amorphous SiO₂ surface with an OH density of 4.1 nm⁻², reaction O-H* + Ru(chd)(CO)3 → O-Ru(CO)3(chd·H)* (Ru(chd)(CO)3 = tricarbonyl(1,3-cyclohexadiene)ruthenium) at a full inhibitor layer of butylphosphonic acid (bound by BuPO3H2 + OH* → PC4H10O3* + H2O; 3.4 per nm²), 1.45 nm² supercell, gas pressure 10 Pa by transition-state theory on HSE06-D3(BJ)//r2SCAN+rVV10 (remark: not checked against measurements; from a constrained structure, not a true saddle; one patch of a glass that a learned potential made; the final products' energy is unknown; the slab has a lower form; with estimated vibrations) => log₁₀ of the net reaction rate per surface site (s⁻¹) at 150 °C, side reactions ignored -59.4, log₁₀ of the net reaction rate per surface site (s⁻¹) at 250 °C, side reactions ignored -48.4, log₁₀ of the net reaction rate per surface site (s⁻¹) at 350 °C, side reactions ignored -40.9
InGaZnO4 (P2/m), vacancy of Ga next to interstitial H, with its cations ordered, net spin 1 μB at charge -1 and 0 μB at charge -2 by r2SCAN + one-dimensional multiphonon theory with HSE06 coupling (remark: one charge is never the lowest (negative U); from an extrapolated curve; near or past the s-wave limit, so it only shows fast capture; depends on where the coupling is taken; such values missed their lab check badly, and real capture can be far faster) => direct non-radiative multiphonon capture cross-section for holes at 300 K, defect initially in charge state -2 4.7e-14 cm²